Simulation summary

Calculations on the reaction As-As + HCl → As-Cl + H-As of one molecule with one As-As bond in As2Se3 (amorphous) (at one 2.55 Å bond picked for a low transition state, with the attacked As bonded to 2 Se and 1 As, and the leaving As to 1 Se and 2 As at angles of 85° and 101° to the bond, before the molecule comes) with r²SCAN+rVV10 (remark: a learned potential made the glass) yield a partial charge of the attacked arsenic from Bader analysis of 0.32 e and a Bader charge q(As) of the leaving atom of 0.22 e.

Calculations on Si diffusion via vacancies in RuTi in Pm-3m, cubic (on Ru's site, paired with a vacancy of Ru, rich limits set by the pure elements or spontaneous vacancies, ignoring other compounds) with PBEsol on r²SCAN geometries (remark: the same calculation in r2SCAN missed its lab check; a structure wasn't relaxed in its final electronic state; an upper bound; diffusion in real samples may be far faster) yield an activation energy for diffusion including vacancy formation in the ruthenium-rich limit of 6.53 eV and an activation energy for diffusion including vacancy formation in the titanium-rich limit of 5.02 eV.

With rev-vdW-DF2 with HSE06 band edges, we obtain for vanadium (V, which isn't a vacancy) on Nb's site in B-Nb2O5 in C2/c (with the pure elements as reservoirs) (remark: not checked against measurements) a formation energy (E_F = E_g/2) of 1.68 eV and a thermodynamically stable charge state at E_F = E_VBM + E_g/2 of 0.00 e.

With r²SCAN, we obtain for orthorhombic Pmc2₁ MgZnO2 with Mo at 1.3×10²¹ cm⁻³ on 6.25% of Mg sites (ordered alloy, periodic array of neutral dopants, at the undoped r2SCAN lattice, site symmetry 1, no spin-orbit coupling) (remark: not checked against measurements) a calculated E_g (undoped host) of 2.658 eV.

With CCSD(T)//ωB97X-D3(BJ), we obtain for the gas-phase dissociative electron attachment e⁻ + SnMe3(SMe) → SnMe3 + SMe⁻ (remark: not checked against measurements) a thermodynamic energy threshold E_thr at 0 K of 1.33 eV.

With RPBE//rev-vdW-DF2, we obtain for Al(C2H5)I(ads) → AlI(ads) + C2H5(ads) on Al-terminated ZrAl3-type ZrAl3(110) (remark: this method puts whole depositions too far uphill) a reaction energy at infinite separation of the adsorbed species of 0.33 eV.

With harmonic transition-state theory on rev-vdW-DF2, we obtain for the elementary step CH2CH* + * → CH2* + CH* on Al-terminated NiAl(100) (remark: this method missed its lab check on barriers; only an estimate, as no saddle converged) a log10 of the forward rate constant in s⁻¹ at 200 °C of -1.6, a log10 of the forward rate constant in s⁻¹ at 300 °C of 1.0, a log10 of the forward rate constant in s⁻¹ at 400 °C of 2.8 and a common logarithm of the rate constant of the back reaction in s⁻¹ per site, at 300 °C and unit coverages of -3.6.

With r²SCAN, we obtain for substitutional Ta at the Ir site of the Σ5 (310)[001] symmetric tilt grain boundary in CsCl-type IrAl (one solute atom per 0.85 nm²) (remark: not checked against measurements) a Rice-Wang ΔW_sep per solute, no solute migration to a better surface site after cleavage (< 0 embrittling) of 1.14 eV, a work of separation with solute minus that without, per area (solute not moved to another surface site after cleavage) of 0.21 J/m² and a surface binding energy of the solute with respect to a substitutional site in bulk IrAl, solute left in place on cleavage, negative for binding of -0.91 eV.

Calculations on planar-constrained hexagonal h-GaN with 8.33% of the cations replaced by Mg and 8.33% by Ti (clamped to the wurtzite phase's (0001) plane at 0% biaxial strain, one quasi-random Ga40Mg4Ti4N48 cell) with r²SCAN (remark: not checked against measurements) yield a lattice parameter a of 3.211 Å and a c-axis lattice parameter of 4.950 Å.

With r²SCAN, we obtain for polar orthorhombic (Pca21) ZrO2 with Y on 6.25% of the cation sites and Nb on 6.25% of the cation sites ((001) film at +2% biaxial strain, one quasi-random Zr28Y2Nb2O64 cell, uniform polarization reversal through the tetragonal structure) (remark: not checked against measurements; the tetragonal structure is no minimum here, so the path may pass by others) a relative energy of the reversed state (initial state = 0, dopants not redistributed) of -3.2 meV per formula unit and a half the switched polarization along c of 40.2 μC cm⁻².

With r²SCAN+rVV10, we obtain for the reaction InMe3 → InMe2* + Me* (dissociative adsorption) on rutile TiO2(110), clean surface (1.15 nm² cell) (remark: not checked against measurements; sensitive to the slab's thickness) an adsorption energy before reaction, E(adsorbed) − E(separated) of -1.05 eV, an E(product) − E(separated reactants) of -1.30 eV and a reaction energy at the most stable site found, from separated reactants to product of -1.63 eV.

With PBE0-D3(BJ)/SMD//B3LYP-D4, we obtain for H2O2-induced Ge–Si bond oxidation in aqueous medium for a cluster mimicking SiGe beneath a native oxide film (Ge(OSiH3)2(SiH3)-SiH3) (3 further explicit waters, etchant at 1 mol/L, multistep oxidation) (remark: this method missed its lab check; no saddle was found, so a constrained structure stands in for it; in ωB97M-V/SMD it lies below a neighboring minimum, so is no barrier from that side) a Gibbs free energy of TS2 (Ge–Si bond cleavage) relative to the separated reactants at 25 °C of 73.9 kJ mol⁻¹.

Calculations on the Co interstitial in Zn4SeS3 in P-43m, cubic (an ordered alloy) with r²SCAN (remark: a lower state may be missing) yield a no. of unpaired electrons for defect charge +2 of 3, a no. of unpaired electrons for defect charge +1 of 2, a no. of unpaired electrons for defect charge 0 of 1, a m_loc(Co), q = +2, PAW-sphere projection of 2.33 Bohr magnetons, a m_loc(Co), q = +1, PAW-sphere projection of 1.86 Bohr magnetons and a m_loc(Co), q = 0, PAW-sphere projection of 1.15 Bohr magnetons.

With RPBE//r²SCAN+rVV10, we obtain for the reaction Al(OCH3)* + F* + Si(CH3)3(OCH3)(g) → Al(OCH3)2* + SiF(CH3)3(g) at a top Al atom (originally bonded to 3 N and 3 F) on AlN(0001) with three F for every four top Al atoms (1.33 nm² cell) (remark: not checked against measurements; a state may be metastable; the polar slab has an unscreened field) a ΔE of ligand uptake of -0.27 eV.

Calculations on a Si atom (in C3H9Si; bonded to 3 C, and to O of the surface) of reacted SiMe3Cl (split into C3H9Si (on O) and Cl (on Al)) on pristine surface of amorphous Al2O3 (coverage 0.90 per nm²) with HSE06 ΔSCF on r²SCAN+rVV10 geometries (remark: its lab check passed, but had no case like this; one small patch, and a learned potential made the glass; other products may be lower) yield a Si 2p3/2 BE (vs. E_vac of the adsorbate-free surface, one-point calibration to experiment) of 106.68 eV.

With r²SCAN with half a core hole, we obtain for an O atom (neighbours Ga at 1.83 Å (which has 4 O), Ga at 1.85 Å (5 O), Ga at 1.89 Å (5 O)) in a-Ga2O3 (defect-free, quenched sample 7, 1 eV broadening, energy scale calibrated to ZnO's measured peak) (remark: such values missed their lab check; a learned potential made the glass) a rising-edge energy at 0.25 Mb in the O K-edge absorption spectrum of 533.11 eV, a centre of gravity of the oxygen K-edge X-ray absorption spectrum over 528–548 eV of 539.99 eV, an energy of the 1st of 4 peaks in the oxygen K-edge X-ray absorption spectrum of 534.4 eV, an O K-edge photoabsorption peak location (no. 2 of 4) of 537.2 eV, a hν at O K-edge XAS peak 3 of 4 of 542.1 eV and an energy position of peak 4 of 4 in the O K-edge X-ray absorption near-edge structure of 546.8 eV.